CsN2O6 (C2/c) | DFT (r2SCAN) | bulk modulus: 12 GPa
Mg(CH5N3)6(BH4)2 (R-3) | r2SCAN+rVV10 | bulk modulus: 20 GPa
AlCo4Ge3 (R3) | DFT-PBEsol | bulk modulus: 189 GPa
ZrTl4S4 (P-1) | r2SCAN+rVV10 | bulk modulus: 28 GPa
Zn2HgSe3 (Cc) | DFT (r2SCAN) | bulk modulus: 60 GPa
SnAgSc (P-62m) | DFT (r2SCAN) | bulk modulus: 87 GPa
La12Y11BiO48 (Cm) | DFT (r2SCAN) | bulk modulus: 139 GPa
Sm2ZnSb4 (P-4m2) | r2SCAN+rVV10 | bulk modulus: 66 GPa